Calculated properties

Crystal	System	Method	Remark	Result
cubic aluminum arsenide	aluminum-on-arsenic antisite, overall spin moment 2 μB when the defect charge is +2, 3 μB when it is +1	HSE06 + one-dimensional multiphonon theory	one charge is never the lowest (negative U); such values missed their lab check badly, and real capture can be far faster	σp(T = 300 K) for direct multiphonon capture of a hole at a defect of charge +1 2.7e-17 cm²; σp(T = 150 K) for direct multiphonon capture of a hole at a defect of charge +1 5.4e-19 cm²; σp(T = 450 K) for direct multiphonon capture of a hole at a defect of charge +1 1.1e-16 cm²; Cp (300 K, direct multiphonon capture, defect charge q = +1 before capture) 3.3e-10 cm³/s; local Arrhenius activation energy of the cross-section for capturing a hole at charge +1, near 300 K 0.11 eV
second transition state in the aqueous cleavage of the Si-O bond of SiF3-OSi(OH)3 (a cluster model of SiO2) by water (helped by acetic acid)	3 further explicit waters, etchant at 1 mol/L, associative path; at this point: Si-O forms	B3LYP-D4/C-PCM	-	internuclear distance of the scissile Si–O bond to the leaving group 1.677 angstrom; imaginary frequency (absolute value) 76 cm⁻¹; interatomic distance r(Si-O) for the developing bond 2.686 angstrom; angle of the bond being formed to the leaving-group bond 79 deg